{"formula": "CO adsorbed on the hydroxylated (110) surface of rutile SnO₂ carrying 4.7 terminal and 4.7 bridging OH per nm²", "case": "not dissociated, surface concentration 0.78E14 cm-2", "xc": "ωB97M-V//r2SCAN+rVV10", "remark": "not checked against measurements; depends on the slab's thickness", "E_slab+ads − E_slab − E_ads,free [eV]": -0.19}
{"formula": "amorphous InGaZnO4 of low density (5.24 g/cm³)", "case": "O atom (bonded to 2 In and 2 Zn at 1.93 to 2.16 Å), defect-free, quenched sample 2", "xc": "LAK on r2SCAN geometries", "remark": "such values missed their lab check; a learned potential made the glass", "NQCC C_Q for ¹⁷O [MHz]": 2.08}
{"formula": "a free-standing (011) film of 8 cation layers cut from non-polar orthorhombic (Pbcn) ZrO2", "case": "indexed on a 5.0 × 5.6 × 5.2 Å cell, with 2 H2O taken up on each face per 38 Å² cell", "xc": "r2SCAN+rVV10", "remark": "the same calculation in HSE06 missed its lab check; the Pbcn crystal isn't quite a minimum; it may have no barrier to the lower form; sensitive to the arrangement of H; only metastable; the k-mesh can miss a band edge", "ionization energy (IE) from the bulk VBM to the mean vacuum level of the two faces [eV]": 7.22}
{"formula": "Al₂SiO₅ in the amorphous state", "case": "reaction Si-O + HF → Si-F + H-O of one molecule with one Si-O bond, one representative site: d(Si–O) = 1.7 Å, attacked Si neighbors 4 O, leaving O neighbors 2 Si + 1 Al, ∠Si–O–X = 92°, 139° from this bond", "xc": "transition-state theory on r2SCAN+rVV10", "remark": "not checked against measurements; a learned potential made the glass; other bonds change too; may be several orders of magnitude too high; the search is unsure in glasses with a metal; includes a lasting rearrangement of the glass; no tunnelling or back reaction", "log10 of the number of reactions per bond per second at 25 °C when equilibrated with the gas at 1 bar": -11.4}
{"formula": "0.25 ML O(hcp)/Ru(0001)-(2×2)", "case": "surface Ru atom (bonded to H and 9 Ru; 1.2 Å below the adsorbate-free surface's top heavy atom) beside intact adsorbed NEt3, coverage = 0.99/nm2", "xc": "PBEsol ΔSCF on r2SCAN+rVV10 geometries", "remark": "its lab check passed, but had no case like this", "Ru 3d5/2 core-level binding energy (CLBE, Fermi-level reference, aligned to one measured peak) [eV]": 279.59, "ΔEB(Ru 3d5/2) relative to the substrate line [eV]": -0.40}
{"formula": "solid Al2(dmae)2(Me)4", "case": "molecular crystal, space group Pccn, 4 formula units per primitive cell, hypothetical packing copied from the In analogue", "xc": "r2SCAN+rVV10//rev-vdW-DF2", "remark": "the same calculation in rev-vdW-DF2 missed its lab check on differences between like compounds; melting and decomposition are ignored", "log10 of the vapor pressure in Pa at 25 °C": -4.0, "log10 of the vapor pressure in Pa at 75 °C": -0.9, "log10 of the vapor pressure in Pa at 125 °C": 1.4, "log10 of the vapor pressure in Pa at 175 °C": 3.1, "solid–vapour equilibrium temperature at 1 Torr [K]": 418}
{"formula": "Al(CH₃CH(CH₂)CH₃)3I(ad) → Al(CH₃CH(CH₂)CH₃)3(ad) + I(ad) on Al₃Ta(110) (Al-terminated)", "xc": "rev-vdW-DF2", "remark": "this method missed its lab check; only an estimate, as no saddle converged", "reaction barrier measured from the adsorbed reactant [eV]": 0.40}
{"formula": "bixbyite indium oxide", "sg": "Ia3̄, cubic", "case": "Zn at the In position (Zn_In), charge 0, spin 1/2, on the In site with 6 O at a mean 2.19 Å, about C2 symmetry, nucleus: In with 6 O at 2.17 to 2.22 Å, 2.22 Å from the atom with the most spin, mean of 2 alike", "xc": "r2SCAN on HSE06 geometries", "remark": "a lower, rearranged state exists; the isotropic part lacks core polarization", "indium-115 isotropic HFC constant [MHz]": -72.4, "¹¹⁵In dipolar hyperfine coupling T (A∥ = A_iso + 2T) [MHz]": -0.55}
{"formula": "silicon solute at the Σ7 CSL symmetric tilt boundary (321)[1̄11] in fcc iridium", "case": "most favorable interstitial site, 1 solute per 0.83 nm² of boundary", "xc": "r²SCAN", "remark": "this method missed its lab check", "E_seg relative to a substitutional site in bulk Ir (negative if bound) [eV]": -0.69}
{"formula": "H loss from cyclo[C(CH₂)CCHCHCH]* to the surface, giving cyclo[C(CH)CCHCHCH]* + H*, on Al/Sc-terminated Al₃Sc(111)", "xc": "RPBE//rev-vdW-DF2", "reaction barrier measured from the adsorbed reactant [eV]": 1.03}
{"formula": "β-gallium oxide", "case": "O vacancy paired with C at the O position (V_O–C_O), charge 0, on the Ga site with 4 O at 1.84 to 1.87 Å, the O site with 3 Ga at 1.84 to 1.94 Å and the O site with 4 Ga at 1.87 to 2.07 Å", "xc": "r²SCAN", "remark": "such values missed their lab check", "initial-state contribution to the O 1s XPS binding-energy shift from the pristine crystal, averaged over 2 atoms 2.3 Å from the defect centre [eV]": 0.26, "initial-state O 1s core-level binding energy shift relative to the pristine crystal for an atom 2.8 Å from the defect center [eV]": -0.25, "initial-state O 1s core-level binding energy shift relative to the pristine crystal for an atom 2.9 Å from the defect center [eV]": 0.18, "O 1s binding energy shift from the defect-free crystal in the initial-state approximation, for one atom 3.6 Å from the defect centre (lower value of 2 site types at this distance) [eV]": -0.78, "O 1s BE shift vs. defect-free bulk in the initial-state approximation (single atom 3.6 Å from the defect centre, higher-valued of 2 environments at this distance) [eV]": -0.71, "initial-state O 1s core-level binding energy shift relative to the pristine crystal for an atom 4.2 Å from the defect center [eV]": 0.22}
{"formula": "interstitial H in amorphous In-Ga oxide (In:Ga = 2:1)", "case": "mean over sites", "xc": "HSE06", "remark": "a learned potential made the glass; not checked against measurements; some of its traps are shallow in r2SCAN, and may ionise in a larger cell", "hydride-to-hydroxyl conversion energy at charge -1 with two electrons trapped beside the OH [eV]": -0.19}
{"formula": "BaPtAs", "sg": "P213", "case": "r2SCAN structure", "xc": "r2SCAN + SOC + Boltzmann transport with a constant relaxation time", "remark": "the same calculation in r2SCAN missed its lab check on Hall coefficients for a constant mean free path; without dispersion, so weakly bound layers or chains may lie too far apart; the mean Hall coefficient's sign depends on the scattering that is assumed", "ordinary RH (295 K, B → 0) [×10⁻¹⁰ m³/C]": -7.24}
{"formula": "4H-silicon carbide", "case": "Ga at the C position (Ga_C), 4H, C(h) site, charge state +1, 2 unpaired electrons, free-carrier scattering neglected, directionally averaged", "xc": "HSE06 (partly with r2SCAN force constants) + T-matrix and Boltzmann transport", "remark": "the same calculation in r2SCAN missed its lab check on dopants that give free carriers; the defect's scattering is probably a little low; leaves out scattering by the defect's spin or reorientation; from a small supercell, whose images affect the defect strongly", "300 K lattice thermal conductivity at a defect density of 1E17 cm-3 [W m⁻¹ K⁻¹]": 465, "κ_lat(300 K) at a defect concentration of 1×10¹⁸ cm⁻³ [W m⁻¹ K⁻¹]": 426, "lattice thermal conductivity (LTC) with 1 × 10^19 defects/cm^3 at T = 300 K [W m⁻¹ K⁻¹]": 305, "κ_latt(300 K) at a defect concentration of 1×10²⁰ cm⁻³ [W m⁻¹ K⁻¹]": 146}
{"formula": "outward diffusion of O at the Nb(110) surface", "case": "1.6 O atoms/nm², from its most stable site 2.15 to 4.3 Å deep to that up to 2.15 Å deep", "xc": "BEEF-vdW on rescaled rev-vdW-DF2 geometries", "overall classical barrier height (ZPE excluded) [eV]": 1.44}
{"formula": "Ru_Al at the asymmetric Σ75 (3 4̄ 0)/(2 1̄1 10) GB (θ = 52.2°) in CsCl-structured RuAl", "case": "lowest-energy candidate structure, antisites per unit area: 1.5 nm⁻²", "xc": "PBEsol", "remark": "not checked against measurements", "avg. segregation energy per anti-site atom (ref. substitutional site in bulk RuAl, negative = attractive) [eV]": -0.79}
{"formula": "cadmium-doped Hf₀.₅Zr₀.₅O₂ in the polar Pca2_1 phase, Cd on 9.38% of cation sites with compensating V_O on 4.69% of O sites", "case": "fully relaxed, single Zr₁₅Hf₁₄Cd₃O₆₁ SQS", "xc": "r2SCAN+rVV10", "remark": "not checked against measurements; the polar phase is strongly distorted; a more distorted form of the stress-free polar phase is lower", "cell length a [Å]": 5.221, "lattice parameter b [Å]": 5.084, "c-axis length [Å]": 5.105}
{"formula": "pseudomorphic Pt on Ta(110)", "xc": "r2SCAN+rVV10", "lower principal misfit strain (positive if stretched) (against its own fcc (111)) [%]": -3.1, "higher principal misfit strain (positive if stretched) (against its own fcc (111)) [%]": 18.7, "equi-biaxial in-plane strain referenced to volume-matched bcc (110) (positive = tensile) [%]": 5.7}
{"formula": "(111)-oriented rock-salt SrO/BaO superlattice", "case": "alternating slabs of 2 and 1 cation planes, no applied stress, P3̄m1, pseudocubic basis (a ≤ b ≤ c), constant-strain value for one domain at 0 K", "xc": "PBEsol", "remark": "not checked against measurements", "avg. static dielectric constant κ": 29.7, "static permittivity ε⊥ perpendicular to the layers": 28.2, "static εr (E ∥ a)": 29.7, "b-axis static dielectric constant": 29.7, "static k value in the c direction": 29.7}
{"formula": "nickel monoaluminide (NiAl)", "sg": "Pm3̄m, cubic", "case": "Hf diffusion by exchange with a vacancy, Al-site species + V_Al pair, chemical-potential range cut off by elemental precipitation or spontaneous vacancies, stability against other compounds not imposed", "xc": "RPBE on r2SCAN geometries", "remark": "the same calculation in r2SCAN missed its lab check; an upper bound; diffusion in real samples may be far faster", "Ea for diffusion, equilibrium cv, Ni-rich [eV]": 2.28, "Ea for diffusion, equilibrium cv, Al-rich [eV]": 3.32}
{"formula": "HfO₂ (orthorhombic, (100) orientation) on Al₂O₃ (amorphous)", "case": "O atom (bonded to 3 Al at 1.77 to 1.78 Å; 3.8 Å into the amorphous Al2O3 from the interface) in a stack", "xc": "HSE06 ΔSCF", "remark": "atoms' shifts narrowly missed their lab check; one small model of the interface; the band offset between the layers probably has the wrong sign", "O 1s core-level shift (CLS) from the average BE inside the orthorhombic HfO₂ layer [eV]": 1.31}
{"formula": "β-Si₃N₄(0001) surface with OH and NH densities of 6.0 and 6.0 nm⁻², respectively", "case": "reaction O-H* + Hf(MeCp)2Me2 → O-Hf(MeCp)2Me* + CH4 (Hf(MeCp)2Me2 = dimethylbis(methylcyclopentadienyl)hafnium), 1.50 nm² supercell", "xc": "r2SCAN+rVV10", "remark": "the slab has a lower form", "H–C separation at the saddle point for the bond that forms [Å]": 1.34, "Hf–O separation at the saddle point for the bond that forms [Å]": 3.33, "O–H separation at the saddle point for the bond that breaks [Å]": 1.28, "Hf–C separation at the saddle point for the bond that breaks [Å]": 2.37, "TS imaginary frequency (lower bound) [cm⁻¹]": 1021, "zero-point vibrational energy (ZPVE) correction to the transition-state energy vs separated reactants [eV]": -0.06}
{"formula": "amorphous SiO₂ film surface with an areal OH density of 4.1/nm²", "case": "reaction C5H13O2Si* + H2 → C5H14O2Si + H* at a full inhibitor layer of trimethoxy(propyl)silane (bound by Si(nPr)(OMe)3 + H* → SiC5H13O2* + CH4O; 2.8 per nm²), 1.45 nm² supercell", "xc": "ωB97M-V//r2SCAN+rVV10", "remark": "r2SCAN+rVV10 missed its lab check on layers' densities and losses; one patch of a glass that a learned potential made; the slab has a lower form", "saddle-point energy relative to the isolated reactants [eV]": 2.64, "highest energy barrier from a minimum lying on the path itself [eV]": 2.66, "energy change of reaction from isolated reactants to adsorbed products [eV]": 1.49, "overall energy change of reaction from isolated reactants to isolated products [eV]": 2.19, "by-product desorption energy [eV]": 0.70}
{"formula": "gas-phase reaction Si(OCH3)3(CH2CH2CH3) + Si(NH2)4 → Si(NH2)(OCH3)2(CH2CH2CH3) + Si(NH2)3(OCH3)", "case": "second reactant: a molecular model of an amino group; surface modeled: silicon nitride", "xc": "PW6B95-D3(BJ)//ωB97X-D3(BJ)", "remark": "not checked against measurements", "enthalpy of reaction at 298 K [kJ mol⁻¹]": 1.7}
{"formula": "monoclinic hafnium oxide", "case": "Ta interstitial defect (Taᵢ), N↑ − N↓ equivalent to 0 μB at q = +3 and 1 μB at q = +2", "xc": "r²SCAN", "remark": "the spin is unsure; a lower electronic state was found; such energies were too low in their lab check", "vertical emission energy for radiative electron capture at charge state +3 [eV]": 1.10, "vertical optical ionization energy, electron to the conduction band, initial charge state +2 [eV]": 2.88}
{"formula": "clean Cu(111)", "case": "ordered monolayer of the carboxylic acid C3H6O2 (R-COOH → RCOO* + ½ H2, R = ethyl)", "xc": "r2SCAN+rVV10 on rev-vdW-DF2 geometries", "remark": "this kind of calculation missed its lab check", "optimal packing density among 3.64, 4.55 and 5.21 (lowest energy per molecule) [molecules/nm²]": 4.55}
{"formula": "the reaction CHNH* → CNH* + H* on Si-terminated TiSi(210) (axes b < c < a)", "xc": "harmonic transition-state theory on optB88-vdW//rev-vdW-DF2", "remark": "the same calculation in rev-vdW-DF2 missed its lab check on barriers", "log10 k_fwd (s⁻¹) at 200 °C": 5.7, "log10 k_fwd (s⁻¹) at 300 °C": 7.2, "log10 k_fwd (s⁻¹) at 400 °C": 8.2, "log₁₀(k_−1/s⁻¹), reverse step, per site with θ = 1 for each reacting adsorbate, T = 300 °C": 9.8}
{"formula": "rhombohedral lithium niobate", "sg": "R3c, rhombohedral", "case": "Cr interstitial defect (Crᵢ)", "xc": "HSE06", "remark": "a lower state may be missing; less sure for a partly filled d or f shell; an unsure finite-size correction; a charge may not be stable; the host's gap is unsure; the guest may have taken a host atom's site; this method missed its lab check", "(6+/5+) charge transition level above the VBM [eV]": 0.87, "(6+/5+) charge transition level below the CBM [eV]": 4.36}
{"formula": "isolated neutral Cr–Cs atom pair", "case": "lowest-energy spin-unrestricted solution found", "xc": "scalar-relativistic r2SCAN", "remark": "spin-contaminated, so the true ground state's may differ", "Nα − Nβ at R = 0.4 Å": 3}
{"formula": "non-crystalline In–Ga–Zn oxide with [In]:[Ga]:[Zn] = 5:1:3", "case": "O atom (bonded to 2 In and 2 Zn at 1.98 to 2.25 Å), quenched, defect-free, sample ID 2", "xc": "r²SCAN", "remark": "such values missed their lab check; a learned potential made the glass; the sign means little, as η is near 1", "NQCC C_Q for ¹⁷O [MHz]": -2.50, "asymmetry parameter of the nuclear quadrupole interaction": 0.91}
{"formula": "gas-phase reaction PbF → Pb + F", "xc": "PBE0-D3(BJ)", "remark": "spin-orbit coupling is treated only roughly", "reactant Pb-F distance to the leaving group [Å]": 2.052, "summed Wiberg-Mayer bond order to the departing ligand": 0.69, "inverse compliance constant of the breaking bond [N/m]": 276, "Σq_Bader over the atoms of the leaving ligand, reactant state [e]": -0.72, "vertical electronic dissociation energy (unrelaxed fragments) [kJ mol⁻¹]": 443}
{"formula": "one In atom on an ideal, vacancy-free GaSe ML membrane (freestanding)", "case": "at the relaxed adatom position", "xc": "r2SCAN+rVV10", "remark": "this method missed its lab check", "atom–sheet distance, measured from the sheet's mid-plane [Å]": 4.61}